Calculated properties

Calculations on KFeO3 (space group Pm-3m) with r2SCAN meta-GGA (remark: doubtful) yield a stiffness matrix element C12 of 68.03 GPa. Calculations on Mn2GeAl (space group P4/mmm) with GGA-PBEsol yield a stiffness matrix element C12 of 159.7 GPa, a stiffness matrix element C13 of 165.4 GPa, a stiffness matrix element C33 of 207.3 GPa, a stiffness matrix element C44 of 105.5 GPa, a maximum local spin moment of 1.300 Bohr magnetons and a Poisson's ratio (Voigt–Reuss–Hill average) of 0.345. Calculations on scandium iridium cobalt germanide (ScIrCoGe) (space group F-43m) with GGA-PBEsol yield a stiffness matrix element C12 of 161.5 GPa, a stiffness matrix element C44 of 78.23 GPa, a maximum local spin moment of 0.936 Bohr magnetons, a Poisson's ratio (Voigt–Reuss–Hill average) of 0.354, a longitudinal acoustic velocity (polycrystalline average) of 4.998 km s⁻¹ and a transverse wave speed cT in a polycrystalline solid of 2.377 km s⁻¹. With r2SCAN meta-GGA, we obtain for the Mg-Mn-Co-Pt compound MgMnCoPt (space group F-43m) a stiffness matrix element C12 of 93.10 GPa, a stiffness matrix element C44 of 89.67 GPa, a maximum local spin moment of 3.768 Bohr magnetons, a Poisson's ratio (Voigt–Reuss–Hill average) of 0.283, a longitudinal acoustic velocity (polycrystalline average) of 4.390 km s⁻¹ and a transverse wave speed cT in a polycrystalline solid of 2.415 km s⁻¹.